Calculated properties

At the PBEsol on HSE06 geometries level, the (Zn<sub>Al</sub>–Y<sub>Al</sub>) defect complex in α-Al<sub>2</sub>O<sub>3</sub> (charge +1, spin 1, about C1 symmetry, nucleus: Y with 8 O at 2.07 to 3.03 Å, part of the defect, 3.09 Å from the atom with the most spin) (remark: the isotropic part lacks core polarization) shows a ⁸⁹Y Fermi contact coupling a<sub>iso</sub> of -3.88 MHz and an axial component b of the ⁸⁹Y hyperfine tensor (where A∥ = a + 2b) of -2.16 MHz. At the RPBE//rev-vdW-DF2 level, the elementary step Pt(CO)<sub>2</sub>* + * → Pt(CO)* + CO* on Pt(111) shows a transition-state energy relative to the adsorbed reactant of 0.22 eV. According to RPBE on r2SCAN geometries, Ga migration by the vacancy mechanism in V2AlC (P63/mmc) (on Al's site, paired with a vacancy of Al) (remark: the same calculation in r2SCAN missed its lab check) has an E<sub>a</sub> for diffusion at constant c<sub>v</sub> of 0.67 eV. According to HSE06//r2SCAN+rVV10, the removal of one surface atom as SiBr(g) on 4H-SiC(0001):H (1 ML H on the top Si layer) after substitution of 9.2 H nm⁻² by Br (0.98 nm² cell) (remark: not checked against measurements; a rebuilt layer, which a real surface needn't reach; an upper bound; on the hexagonally stacked one of this polytype's two terraces) has an E<sub>rem</sub>, lowest value among the sites found, any ligands sourced from the surface of 6.66 eV. According to B2GP-PLYP-D3(BJ)//ωB97X-D3(BJ), the gas-phase dissociative electron attachment e⁻ + TeMe(OtBu) → Te(OtBu)⁻ + CH3 (remark: not checked against measurements) has a thermodynamic threshold energy at 0 K of 0.39 eV. According to optB88-vdW on rev-vdW-DF2 geometries, an ordered monolayer of the alkyne C6H10 (Si-H* + R-C≡CH → Si-CH=CHR*, R = butyl) on Si(110) with a full monolayer of atomic H in atop positions (4.79 molecules per nm², 2 per cell) (remark: not checked against measurements) has a per-molecule reaction energy ΔE<sub>r</sub> (from the uncoated surface and gaseous reactant, ΔE<sub>r</sub> < 0 favorable) of -2.38 eV. At the r2SCAN ΔSCF level, an In atom (with a share of the trapped electrons; neighbours O at 2.17, 2.21, 2.22, 2.23 and 2.30 Å; nearest metal Ga at 2.84 Å; 1.88 Å from the defect) at an O vacancy (charge 0; the missing O was bonded to 1 In and 2 Ga; nearest metals Ga at 1.5 Å, In at 1.9 Å, Ga at 2.4 Å, Ga at 3.3 Å and Ga at 3.7 Å) in a-In–Ga–Zn–O with cation ratio In:Ga:Zn = 2:3:1 (remark: not checked against measurements; a learned potential made the glass) shows a XPS chemical shift ΔE<sub>b</sub> of the In 3d level relative to its mean in the defect-free film of -0.43 eV. At the RPBE on r2SCAN geometries level, tin diffusion via vacancies in trigonal Al<sub>3</sub>Ni<sub>2</sub> (P-3m1) (on Al's site, paired with a vacancy of Al) (remark: not checked against measurements; an upper bound; activation energies built on it missed their lab check) shows a barrier to migration parallel to the (001) plane of 1.11 eV, an E<sub>m</sub> (3D), upper bound of 1.56 eV and a highest transition-state energy among the impurity hops, referenced to the ground-state impurity–vacancy complex of 0.70 eV.